DFT results

GGA-PBEsol run on TiVNi2Ge4 (space group I4/mmm) finished: computed band gap = 0.00 eV
HSE06 run on La₂ScZn (110) (space group P4mm), 5.0 Å thick film finished: density of states within about 0.2 eV of the Fermi level = 0.831 states/eV per atom
r²SCAN run on Ta2WMn (space group P4/mmm), (110) surface, 6.6 Å film (remark: doubtful) finished: work function = 4.76 eV
HISS run on LaNiGe (space group P6₃/mmc) finished: density of states within about 0.2 eV of the Fermi level = 0.524 states/eV per atom